Simulation summary

formula; symmetry; method; result
Ag6 Cl1 Gd1 O8; Fm-3m; DFT-r2SCAN; volume per atom 15.3 Å³ per atom
Cl6 Ga1 K1 Rb2; P-3m1; r2SCAN+rVV10; "effective mass of electrons in the (001) plane 0.57 m0; electron effective mass along the c axis 1.0 m0"